Calculations on CsVO$_{2}$(OH)$_{2}$ in Fdd2 with DFT (r2SCAN) yield a D$_{calc}$ of 3.16 g/cm3, an energy above the convex hull of competing phases of 22 meV per atom and a cohesive energy of 4.64 eV/atom.
With DFT (r2SCAN), we obtain for AcAl$_{2}$ in P4/nmm a net spin moment of 0.25 μB/atom.